First-principles data

With HSE, we obtain for a manganese-on-rhodium substitution (Mn_{Rh}) in BiRhS2 [R-3m, No. 166] (dopant: Mn, 14.3%) a N(E) within ~0.4 eV of EF of 0.196 states/eV per atom, a spin polarization near the Fermi level of 28.64 %, a net magnetic moment of the simulation cell (spin only) of 4.352 μ_B and a largest atomic spin magnetic moment of 4.314 μ_B.
With r²SCAN, we obtain for KAs (001) [P2_12_12_1, No. 19] (slab thickness = 5.8 Å) a VBM depth below vacuum of 2.0 eV.
With GGA-PBEsol, we obtain for the (010) surface of Ge2Si5C [Cm] (3.7 Å film) a calculated min. direct gap of 0.506 eV.
Calculations on RbH2OF (010) [Pnma, No. 62] (slab thickness = 8.3 Å) with r²SCAN yield a VBM depth below vacuum of 6.8 eV.
Calculations on a neutral missing nitrogen atom (v_{N}) (next to 1 In, 3 Sc and 2 Y) in InSc3Y2N6 [P2/m, No. 10] (24-atom cell, chemical potentials of the pure elements) with PET-OMAD-S+D3(BJ) (machine-learned potential) yield an energy of formation of 3.2 eV.
Calculations on MgLa2HfO6 [P21/c] with r²SCAN yield an E_form of -3.6 eV per atom.
With PET-OMat-S (machine-learned potential), we obtain for ZrNbMoIr [F-43m] an E_form of -0.4 eV per atom.
With GGA-PBEsol, we obtain for RuHf2Si2 [C2/m, No. 12] an E_form of -0.9 eV per atom.
Calculations on Bi2MgBa2 [Cmc2_1, No. 36] with r²SCAN yield a calculated min. direct gap of 0.847 eV.
Calculations on the (010) surface of Mg3SeTe2 [Cc] (13.3 Å film) with WC yield a CBM depth below vacuum of 3.2 eV.
Calculations on Co4IrTi [F-43m, No. 216] with HSE yield a N(E) within ~0.4 eV of EF of 0.625 states/eV per atom, a spin polarization near the Fermi level of -27.13 % and a largest atomic spin magnetic moment of 2.205 μ_B.
Calculations on NbTi2C (100) [C2/m, No. 12] (slab thickness = 9.9 Å) with GGA-PBEsol yield a vacuum work function of 4.1 eV.